Q: What does r²SCAN+rVV10 give for Ge3NO4F3 in No. 146?
A: The enthalpy of formation is -1.3 eV per atom.

Q: What does LDA give for Ir2Sn in Pnma?
A: The enthalpy of formation is 0.0 eV per atom.

Q: What does PET-OMAD-S (machine-learned potential) give for ZrGe2 in No. 139?
A: The enthalpy of formation is -0.5 eV per atom.

Q: What does PBEsol give for MnLa2C2 in No. 139?
A: The enthalpy of formation is 0.1 eV per atom.

Task: estimate the AM05 result for Pt2PdSi2 in No. 127 (remark: doubtful: it includes the strain energy of another functional's geometry).
Answer: enthalpy of formation -0.6 eV per atom

Q: What does HSE06 give for Sc2CoPb in No. 123 (remark: doubtful: it includes the strain energy of another functional's geometry)?
A: The enthalpy of formation is -0.4 eV per atom.

Task: estimate the HSE06 result for Ti3Si in No. 63.
Answer: enthalpy of formation -0.5 eV per atom

Q: What does HSE06 give for SnAl2GeP4 in No. 38 (Amm2 order with 0% unlike pairs) (remark: doubtful: it includes the strain energy of another functional's geometry)?
A: The enthalpy of formation is -0.2 eV per atom.

Task: estimate the LDA result for ZrRuCo4 in No. 216 (remark: doubtful: it includes the strain energy of another functional's geometry).
Answer: enthalpy of formation -0.2 eV per atom

Task: estimate the r2SCAN result for Mg2Cd2Se3Te in No. 5.
Answer: enthalpy of formation -1.0 eV per atom

Task: estimate the r2SCAN result for ordered In0.5Ga0.5Se in No. 123.
Answer: enthalpy of formation -0.5 eV per atom

Q: What does revTPSS give for FeRu3Al12 in No. 38 (remark: doubtful: it includes the strain energy of another functional's geometry)?
A: The enthalpy of formation is -0.4 eV per atom.

Task: estimate the LDA result for Cs2HfBr5I in No. 107 (remark: doubtful: it includes the strain energy of another functional's geometry).
Answer: enthalpy of formation -1.9 eV per atom

Task: estimate the optPBE-vdW result for RbPtF6 in R-3m.
Answer: enthalpy of formation -1.9 eV per atom

Q: What does r2SCAN give for D03 Fe3Ge (spins ferromagnetic) (remark: doubtful)?
A: The enthalpy of formation is 0.0 eV per atom.

Q: What does PBEsol give for In2Al3P3S3 in No. 25?
A: The enthalpy of formation is -0.6 eV per atom.